{"compound": "Ta4Pt5Ge5", "space_group": "I-4", "method": "HSE06 hybrid DFT", "theoretical Eg (direct) [eV]": 2.02, "theoretical SOC-corrected band gap [eV]": 1.64}
{"compound": "K6Bi2O", "space_group": "R-3", "system": "(3-1-21) surface", "method": "r²SCAN+rVV10", "surface energy per unit area [J/m2]": 0.32}
{"compound": "SrGaSbO", "space_group": "P63mc", "method": "HSE06 hybrid DFT", "theoretical Eg (direct) [eV]": 2.08, "theoretical SOC-corrected band gap [eV]": 1.45}
{"compound": "TaO2F", "space_group": "P6/mmm", "method": "r2SCAN meta-GGA", "mass per unit volume [g/cm³]": 6.21, "energy relative to competing phases [meV per atom]": 49, "cohesive energy [eV atom⁻¹]": 6.86}
{"compound": "Sr3As8Te3", "space_group": "P21/m", "method": "r²SCAN+rVV10", "elastic shear modulus [GPa]": 13, "Young's modulus (Y) [GPa]": 35}
{"compound": "Sc5As4Se", "space_group": "R3m", "method": "r2SCAN meta-GGA", "mass per unit volume [g/cm³]": 4.84, "energy relative to competing phases [meV per atom]": 33, "cohesive energy [eV atom⁻¹]": 5.07, "DOS at EF [per eV per atom]": 0.28}
{"compound": "ordered Zr0.5Ti0.5N", "space_group": "P4/mmm", "method": "r2SCAN meta-GGA", "bulk modulus B0 [GPa]": 272}
{"compound": "MgNiO2", "space_group": "R-3m", "method": "r²SCAN+U", "theoretical E_gap [eV]": 3.65}
{"compound": "FeRuIrGe", "space_group": "P21/m", "method": "r2SCAN meta-GGA", "mean atomic volume [Å³ per atom]": 13.5}
{"compound": "Sr2CoNbO6", "space_group": "Fm-3m", "method": "r²SCAN+U", "formation energy per atom [eV atom⁻¹]": -2.80}
{"compound": "Zr3O2", "space_group": "P-3m1", "method": "r2SCAN meta-GGA", "mass per unit volume [g/cm³]": 7.02, "cohesive energy [eV atom⁻¹]": 6.64, "DOS at EF [per eV per atom]": 0.324}
{"compound": "K3Sr5Ge4Ta4O24", "space_group": "P4/mmm", "method": "r2SCAN meta-GGA", "bulk modulus B0 [GPa]": 184}